CaCuGa (Pnma)
functional: r2SCAN+rVV10, from the optical spectrum
ħω_p (Drude): 4.17 eV

BiLiSb (No. 216), wavelength: 250, thickness: 10
functional: r2SCAN, from the optical spectrum
ħω_p (Drude): 10.38 eV

Ni2SrSi2 (No. 139)
functional: r2SCAN, from the optical spectrum
ħω_p (Drude): 5.70 eV

ZnCdAg2 (No. 123), wavelength: 633, thickness: 10
functional: r2SCAN, from the optical spectrum
ħω_p (Drude): 8.87 eV

HgI4 (No. 63)
functional: r2SCAN+rVV10, from the optical spectrum
ħω_p (Drude): 4.59 eV

RuZr6Te2 (No. 189)
functional: r2SCAN, from the optical spectrum
ħω_p (Drude): 3.52 eV

In2RhCa (No. 63)
functional: r2SCAN, from the optical spectrum
ħω_p (Drude): 4.74 eV

Ta2NbPd2 (I4/mmm), wavelength: 633, thickness: 10
functional: r2SCAN, from the optical spectrum
ħω_p (Drude): 5.15 eV

CaMgAl (Imma), wavelength: 300, thickness: 10
functional: PBEsol, from the optical spectrum
ħω_p (Drude): 5.21 eV

ThRu2Al (Fm-3m)
functional: r2SCAN, from the optical spectrum
ħω_p (Drude): 4.47 eV

SrSb3 (No. 225), wavelength: 532, thickness: 10
functional: PBEsol, from the optical spectrum
ħω_p (Drude): 5.82 eV

Rh4As (Cmmm)
functional: r2SCAN, from the optical spectrum
ħω_p (Drude): 4.26 eV

NbTe3 (No. 11)
functional: r2SCAN+rVV10, from the optical spectrum
ħω_p (Drude): 3.92 eV

Tl2Sr2N (No. 59)
functional: r2SCAN, from the optical spectrum
ħω_p (Drude): 3.74 eV

PtLi2Sb (No. 216), wavelength: 633, thickness: 10
functional: PBEsol, from the optical spectrum
ħω_p (Drude): 6.11 eV

Bi2BaLiBr (No. 129)
functional: r2SCAN+rVV10, from the optical spectrum
ħω_p (Drude): 5.94 eV

YAsS (No. 129)
functional: r2SCAN, from the optical spectrum
ħω_p (Drude): 5.29 eV

purple plague (AuAl2) (Fm-3m), wavelength: 633, thickness: 10
functional: PBEsol, from the optical spectrum
ħω_p (Drude): 7.63 eV

HfNaSe2 (No. 166)
functional: r2SCAN+rVV10, from the optical spectrum
ħω_p (Drude): 4.00 eV

Cd3Hg5Se4 (No. 156)
functional: r2SCAN+rVV10, from the optical spectrum
ħω_p (Drude): 2.19 eV

Ru2ThSiC (No. 63), wavelength: 450, thickness: 10
functional: PBEsol, from the optical spectrum
ħω_p (Drude): 2.99 eV

Nb5Se4 (I4/m)
functional: r2SCAN+rVV10, from the optical spectrum
ħω_p (Drude): 3.17 eV

Cd2ZrCl5 (I4/m)
functional: r2SCAN+D4, from the optical spectrum
ħω_p (Drude): 2.21 eV

AuNaRb (No. 62)
functional: r2SCAN, from the optical spectrum
ħω_p (Drude): 2.49 eV

AlNaSi3 (No. 107), wavelength: 300, thickness: 10
functional: PBEsol, from the optical spectrum
ħω_p (Drude): 6.78 eV

tantalum trisulfide (No. 11)
functional: r2SCAN, from the optical spectrum
ħω_p (Drude): 5.21 eV

TlPd2Ca (No. 225)
functional: r2SCAN, from the optical spectrum
ħω_p (Drude): 6.42 eV

Cu3Se2 (P-421m), wavelength: 633, thickness: 200
functional: r2SCAN, from the optical spectrum
ħω_p (Drude): 2.20 eV

ZnPdMgGe (No. 216)
functional: r2SCAN, from the optical spectrum
ħω_p (Drude): 4.82 eV

Al2Pt2K (No. 139)
functional: r2SCAN+rVV10, from the optical spectrum
ħω_p (Drude): 5.56 eV

Pb4Tl4Ba (No. 139)
functional: r2SCAN+rVV10, from the optical spectrum
ħω_p (Drude): 4.04 eV

IrLi2F (No. 194)
functional: r2SCAN, from the optical spectrum
ħω_p (Drude): 5.71 eV